A La dopant on a Ba site (La_Ba) in orthorhombic Ba1 O4 Sr3 in Cmmm, #65 was studied in r2SCAN with HSE06 band edges, where its (+/0) defect level above the top of the valence band equals 4.16 eV and its (+/0) defect level below the bottom of the conduction band equals 0.01 eV.
A complex of a Na dopant on a Ca site and a La dopant on a Ca site (Na_Ca–La_Ca) in fluorite calcium fluoride was studied in r2SCAN, where its (+/0) defect level above the top of the valence band equals -0.09 eV and its (0/-) defect level above the top of the valence band equals 7.86 eV.
Within r2SCAN, the (10-14) surface plane of rhombohedral Sc2(SO4)3 (scandium sulfate) in R-3c, #167 (top layer ScO2, then O, from the bulk band edges) is found to have a conduction band minimum below the vacuum level of 2.58 eV.
Within r2SCAN with HSE06 band edges, O on P's site in Ca3Ga2P4 in C2/c (site 8f at 0.15 0.09 0.94, in the growth that favours it most) (remark: further charges may be stable) is found to have a defect formation energy at mid-gap of 2.06 eV.
an orthorhombic Gd1 O4 Sr2(101) slab in Pbam, #55 (top layer O, then O and Sr) was studied in r2SCAN, where its WF equals 3.82 eV.
Li on Mg's site in MgZn3O4 in Cm was studied in r2SCAN with HSE06 band edges (remark: further charges may be stable), where its no. of unpaired e⁻ (charge 0) equals 1 and its no. of unpaired e⁻ (charge -1) equals 0.00.
A statistically disordered mixed crystal of BaNixCo1−xO3 (x = 0.5) in P63/mmc, #194 was studied in r2SCAN+U, where its E_f equals -1.92 eV atom⁻¹.
Within HSE06, Gd on Zn's site in ZnRh2O4 in Fd-3m (remark: further charges may be stable; 4f levels left out) is found to have a (+/0) defect level above the top of the valence band of 2.76 eV and a (+/0) defect level below the bottom of the conduction band of 0.15 eV.
triclinic P1 S1 Se3 Y1 in P-1, #2 was studied in HSE06, where its calculated monolayer band gap equals 2.65 eV.
Within r2SCAN, an orthorhombic Ba1 Pd1 Si2(001) slab in Pmmn, #59 (top layer Ba, then 2 Si) is found to have a WF of 1.28 eV.
Within r2SCAN+rVV10, a neutral Sn vacancy in chalcopyrite CdSnP2 in I-42d (Sn-rich) (remark: ends as P on Sn's site beside a vacancy of P) is found to have a ΔE_f of 1.98 eV.
Within r2SCAN, a statistically disordered mixed crystal of VSbO5 in C2/c, #15 is found to have a mean V–O NN distance of 1.92 Å and a mean Sb–O NN distance of 1.98 Å.